1. SrGaTaO5 [C2/c, #15]: r2SCAN+D3(BJ) energy of formation -2.97 eV per atom
2. AgAuS2 [C2/m, #12]: r2SCAN-L (remark: doubtful: it includes the strain energy of another functional's geometry) energy of formation -0.12 eV per atom
3. ordered Ti0.5Zr0.5Se2 [P-3m1, #164]: rVV10 energy of formation -1.18 eV per atom
4. Ca2HgGe [Fm-3m, #225]: r2SCAN-L energy of formation -0.61 eV per atom
5. ordered Ga0.4Al0.2In0.4As [R3m, #160]: TM energy of formation -0.25 eV per atom
6. LuZr3 [P-6m2, #187]: r2SCAN+SOC energy of formation 0.01 eV per atom
7. ordered Mg0.75Hg0.25S [P-43m, #215]: r2SCAN meta-GGA energy of formation -1.29 eV per atom
8. ordered Ba0.5Ca0.5AgAs [P-3m1, #164]: BEEF-vdW energy of formation -0.77 eV per atom
9. NaCeS2 [R-3m, #166]: DFT (PBEsol) energy of formation -1.72 eV per atom
10. Ba2CaAl [P4/mmm, #123]: DFT (PBEsol) energy of formation -0.05 eV per atom
11. Nb4InC2P [P-6m2, #187]: PET-MAD-S 1.6 (machine-learned potential) energy of formation -0.75 eV per atom
12. Zr3Sb [Pm-3m, #221]: r2SCAN meta-GGA energy of formation -0.47 eV per atom
13. In2Al3P5 [I-4m2]: DFT-LDA energy of formation -0.45 eV per atom
14. Na2TlBiBr6 [R3]: DFT (PBEsol) energy of formation -1.20 eV per atom
15. Sc5AlN6 [Pmmm]: r2SCAN meta-GGA energy of formation -2.03 eV per atom
16. BAl6Sb3As4 [C2/m, #12]: r2SCAN meta-GGA energy of formation 0.14 eV per atom
17. BaSr2Cu [P4mm, #99]: HSE06 hybrid DFT (remark: doubtful: it includes the strain energy of another functional's geometry) energy of formation 0.04 eV per atom
18. ZrPd2Ga [Fm-3m]: RPA@r2SCAN energy of formation -0.77 eV per atom
19. ordered In0.2Ga0.4Al0.4As [I-4m2, #119]: HSE06 hybrid DFT energy of formation -0.49 eV per atom
20. CoAuSn2 [P-3m1]: DFT-LDA energy of formation -0.23 eV per atom
21. BaY2O4 [Fd-3m]: r2SCAN meta-GGA energy of formation -3.62 eV per atom
22. ordered Cd0.2Hg0.4Zn0.4Te [Imm2, #44]: DFT (PBEsol) energy of formation -0.28 eV per atom
23. CaTiSb2 [R3m, #160]: LAK (remark: doubtful: it includes the strain energy of another functional's geometry) energy of formation -0.59 eV per atom
24. Hf2AuB2 [Cmmm]: PET-OMAD-S (machine-learned potential) energy of formation -0.81 eV per atom